Calculations on the gas-phase dissociative electron attachment e⁻ + SiMeF → SiMe⁻ + F with ωB97M-V//ωB97X-D3(BJ) (remark: not checked against measurements) yield a reaction threshold energy from thermochemistry at 0 K of 5.68 eV.

Calculations on the aqueous conversion of [Cu(C3H2O4)(OH)(H2O)2]⁻ (square pyramidal, doublet, ligand bound by 2 carboxyl O) to [Cu(C3H2O4)(OH)(H2O)]⁻ (square planar, doublet, ligand bound by 2 carboxyl O) (balanced by liquid water; ligand, in any protonation state: malonate) with PBE0-D3(BJ)/SMD//B3LYP-D4 with no outer waters (remark: not checked against measurements) yield a standard Gibbs free energy change at 25 °C of -4.7 kJ mol⁻¹.